formula & space group & functional & mean Bader charge (K) [e] & mean Bader charge (Sn) [e] & mean Bader charge (V) [e] & mean Bader charge (Cl) [e] \\
\hline
VSnKCl6 & #149 & r²SCAN+U+rVV10 & 0.87 & 1.38 & 1.78 & -0.67 \\